Calculated properties

cubic Y2O3, Al_Y–H_i, charge +1, on the Y site with 6 O at 2.25 to 2.33 Å / DFT-r2SCAN (remark: such values missed their lab check, which had only other elements) / initial-state Y 3d binding-energy shift from the perfect crystal (one atom 4.1 Å from the defect's centre, the higher in value of 2 sorts there): 0.39 eV